First-principles data

W3MoS7Te, sheet, biaxial in-plane strain ε = +2.4% by DFT-PBE (remark: doubtful) → conduction band minimum below the vacuum level 4.01 eV
SrSb2V2O9 in Aea2 by PBE+U → cell parameter a 5.878 Å, b 22.41 Å, lattice constant c 6.336 Å
Zr3Ge3N8 in R3 by PET-OMat-S (machine-learned potential) → bulk modulus B0 117 GPa
Ca2MgHgN2I2 in Cmm2 by PBEsol+D3 (remark: doubtful) → direction-averaged hole mass mh (harmonic mean) 1.624 m₀
W2MoReS8 in P3m1, -1.6% equibiaxial strain in (0001) by GFN1-xTB (tight binding) (remark: doubtful: it relaxed to a cell whose proportions differ from the given one's by over 8%) → theoretical energy gap 0.00 eV
SnGeSi2O8 in C2, -1.5% equibiaxial strain in (001) by PET-MAD-S 1.6 (machine-learned potential) → V/N 14.8 Å³/atom
CdNi3Mn4O12 in Im-3 by PBE+U → E_f -1.52 eV per atom
PtNiGeSi in Pmc21 by PET-OMat-S (machine-learned potential) → bulk modulus B0 150 GPa
Si7C in P-43m by DFT (LDA) → V/N 16.8 Å³/atom
kochkarite (PbBi4Te7), -1.5% equibiaxial strain in (0001) by GFN1-xTB (tight binding) → V/N 30.0 Å³/atom
mitrofanovite Pt3Te4, +2% equibiaxial strain in (0001) by DFT (LDA) → electronic DOS in a window of about ±0.2 eV centered on the Fermi energy 0.345 states/eV per atom
W2TeO9 in Cmmm by GW (G0W0@PBE) → theoretical energy gap 1.31 eV
ZnIn2S4, sheet, -1.2% biaxial strain in its plane by PET-MAD-S 1.6 (machine-learned potential) → ΔE vs. the undeformed cell 3.374 meV per atom, avg. in-plane σ2D (tension > 0) -2.481 N/m
Sc2InN3 in Immm, -2.4% uniaxial strain along [100] by DFT (LDA) → direction-averaged hole mass mh (harmonic mean) 0.547 m₀, ΔE vs. the undeformed cell 8.077 meV per atom, longitudinal stress in uniaxial tension (+) or compression (−) -9.617 GPa
In2GaAlN4 in P3m1, ε_[0001] = +2.4%, uniaxial by GFN1-xTB (tight binding) → V/N 15.0 Å³/atom
NaZnSb in P4/nmm by PET-OMAD-S (machine-learned potential) → E_f -0.29 eV per atom